Simulation summary

| compound | symmetry | method | remark | result |
|---|---|---|---|---|
| MgGa2Ge2 | #139 | r²SCAN | - | volume 20.3 Å³/atom |
| Sn4BN3 | #221 | r²SCAN | without LO-TO splitting | highest zone-center phonon frequency 525 cm-1 |
| Ta2CuAl5 | P4/mmm | HSE06 | doubtful: it includes the strain energy of another functional's geometry | formation energy -0.24 eV/atom |
| In3BP3Sb | #38 | r2SCAN+D3(BJ) | - | mean electron effective mass 0.09 m_e |